1. Rh-Au compound Rh$_{8}$Au (I4/mmm, #139): GGA-PBEsol heat of formation 0.08 eV atom⁻¹
2. CaIn$_{2}$O$_{4}$ (calcium indium oxide) (I4/mmm, #139): r²SCAN heat of formation -2.07 eV atom⁻¹
3. 2H-SnS2 (P-3m1): MACE-MPA-0 (machine-learned potential) (remark: doubtful: it includes the strain energy of another functional's geometry) heat of formation -0.38 eV atom⁻¹ [observed: formation enthalpy -153.6 kJ/mol (hexagonal, 298.15 K)]
4. CaCuBr6 (R-3): GAM (remark: doubtful: it includes the strain energy of another functional's geometry) heat of formation -0.62 eV atom⁻¹
5. AgW3 (Fm-3m): r²SCAN heat of formation 0.74 eV atom⁻¹
6. Mn-Sn compound Mn$_{3}$Sn (Fm$\bar{3}$m, #225): HSE (remark: not the ground state; doubtful: it includes the strain energy of another functional's geometry) heat of formation 0.18 eV atom⁻¹
7. Zr-Nb-Zn compound ZrNbZn$_{6}$ (Amm2, #38): GGA-PBEsol heat of formation -0.22 eV atom⁻¹
8. ordered SnSe$_{0.8}$Te$_{0.2}$ (I4/mmm, #139): WC (remark: doubtful: it includes the strain energy of another functional's geometry) heat of formation -0.40 eV atom⁻¹
9. Pb3Sb2O8 (C2/m): MACE-MPA-0 (machine-learned potential) (remark: doubtful: it includes the strain energy of another functional's geometry) heat of formation -1.32 eV atom⁻¹
10. Ti-Cr-Co compound Ti$_{6}$CrCo$_{5}$ (Cmmm, #65): MS1 (remark: doubtful: it includes the strain energy of another functional's geometry) heat of formation -0.49 eV atom⁻¹
11. Y$_{2}$CoCuO$_{6}$ (yttrium cobalt copper oxide) (R$\bar{3}$, #148): HSE (remark: doubtful: it includes the strain energy of another functional's geometry) heat of formation -2.28 eV atom⁻¹
12. Pb2CdSeTe2 (I4/mmm): HSE (remark: doubtful: it includes the strain energy of another functional's geometry) heat of formation -0.46 eV atom⁻¹